DFT results

HSE06 predicts that HfTi₃CN₂ in P1 (-0.8% axial strain in the [100] direction) has an electronic DOS in a window of about ±0.4 eV centered on the Fermi energy of 0.250 states/eV per atom, an elastic strain energy of 0.793 meV atom⁻¹ and a longitudinal stress in uniaxial tension (+) or compression (−) of -2.754 GPa.

LDA predicts that VNi₅As in P4/mmm has a lowest zone-centre optic mode frequency (negative when imaginary) of 153.3 1/cm.